Computed values

Compound & Space group & System & Functional & Remark & Magnetic moment per atom [μB per atom] & measured \\
\hline
Ca$_{2}$VTaO$_{6}$ & P2$_{1}$/m & - & r²SCAN & - & 0.00 & - \\
Rb$_{2}$CrMnF$_{10}$ & Pmc2$_{1}$ & - & r²SCAN & - & 0.00 & - \\
AgCu2NiF7 & P-1 & - & PBE+U & - & 0.09 & - \\
Bi2RuFeO6 & R3 & +0.8% uniaxial strain along [0001] & r²SCAN & - & 0.60 & - \\
bracewellite (HCrO$_{2}$) & - & - & LDA & - & 0.75 & - \\
WNiAl$_{2}$ & Fm$\bar{3}$m & at the lattice parameters of NbNiAl$_{2}$ & GGA-PBEsol & - & 0.00 & - \\
CoNiPCl & P3m1 & - & LDA & - & 0.48 & - \\
Ti$_{4}$Cr$_{2}$Ag$_{3}$O$_{13}$ & C2/m & - & r²SCAN & - & 0.23 & - \\
Mn6GaBi & P-6m2 & - & GGA-PBEsol & - & 1.36 & - \\
Fe$_{2}$BSb & P2$_{1}$ & - & RPBE & - & 0.92 & - \\
MnSe$_{2}$ & Pa$\bar{3}$ & - & LDA & not the ground state & 0.35 & MnSe2 (P-3m1): saturation moment per atom 1.3 μB (monolayer, film, approximate, MBE-grown on GaSe-seeded GaAs) \\
LaCoP$_{3}$ & C2/m & - & GGA-PBE & - & 0.11 & - \\